According to LDA, a (001) film of ScSe2 (about 10 Å thick, with Te for the outermost Se) has an EA of 4.24 eV.
According to HSE06+D3(BJ), Zr3SSe4Te in P3m1 (remark: doubtful: the average over energy may be far from the value at the Fermi level itself, and can even change the other way) has a density of states N(E) averaged over approximately EF ± 0.4 eV of 0.112 states/eV per atom.